K2BeC4O8 (space group Pnma, No. 62) by r2SCAN → maximum phonon frequency 1784 1/cm, highest zone-centre LO frequency 1784 1/cm, average phonon frequency 594 1/cm, Debye characteristic temperature from the first moment of the phonon spectrum 1140 K, max. phononic bandgap width 304 1/cm, vibrational zero-point energy 110.5 meV atom⁻¹
Ir2LaB2C (space group I4/mmm, No. 139) by r2SCAN → maximum phonon frequency 1183 1/cm, average phonon frequency 338 1/cm, Debye characteristic temperature from the first moment of the phonon spectrum 648 K, max. phononic bandgap width 367 1/cm, vibrational zero-point energy 62.8 meV atom⁻¹, c_v at 298 K 0.211 kJ/(kg K)
Sr3MgPtO6 (space group R-3c) by r2SCAN → maximum phonon frequency 659 1/cm, highest zone-centre LO frequency 659 1/cm, average phonon frequency 305 1/cm, Debye characteristic temperature from the first moment of the phonon spectrum 585 K, max. phononic bandgap width 72 1/cm, vibrational zero-point energy 56.7 meV atom⁻¹
InZr2P3O12 (space group R-3c, No. 167) by r2SCAN → maximum phonon frequency 1219 1/cm, highest zone-centre LO frequency 1219 1/cm, average phonon frequency 463 1/cm, Debye characteristic temperature from the first moment of the phonon spectrum 889 K, max. phononic bandgap width 352 1/cm, vibrational zero-point energy 86.2 meV atom⁻¹
BaP8 (space group P-1, No. 2) by r2SCAN → maximum phonon frequency 495 1/cm, average phonon frequency 263 1/cm, Debye characteristic temperature from the first moment of the phonon spectrum 505 K, max. phononic bandgap width 66 1/cm, vibrational zero-point energy 48.9 meV atom⁻¹, c_v at 298 K 0.497 kJ/(kg K)
Eu2IrGa3 (space group P63/mmc) by r2SCAN → maximum phonon frequency 217 1/cm, average phonon frequency 120 1/cm, Debye characteristic temperature from the first moment of the phonon spectrum 229 K, max. phononic bandgap width 7 1/cm, vibrational zero-point energy 22.2 meV atom⁻¹, c_v at 298 K 0.206 kJ/(kg K)
Bi2GeTe4 (space group R-3m, No. 166) by r2SCAN+rVV10 → maximum phonon frequency 155 1/cm, highest zone-centre LO frequency 155 1/cm, average phonon frequency 84 1/cm, Debye characteristic temperature from the first moment of the phonon spectrum 162 K, max. phononic bandgap width 0 1/cm, vibrational zero-point energy 15.7 meV atom⁻¹
Li8N2Se (space group I41md, No. 109) by r2SCAN → maximum phonon frequency 720 1/cm, highest zone-centre LO frequency 713 1/cm, average phonon frequency 370 1/cm, Debye characteristic temperature from the first moment of the phonon spectrum 709 K, max. phononic bandgap width 32 1/cm, vibrational zero-point energy 68.7 meV atom⁻¹